Computed values

## Cu2InAlTe4 (space group I-4)
r2SCAN and r2SCAN+rVV10 results
static dielectric constant κ: 11.7

## BaGe2La2S8 (space group Cc)
r2SCAN and r2SCAN+rVV10 results
static dielectric constant κ: 11.7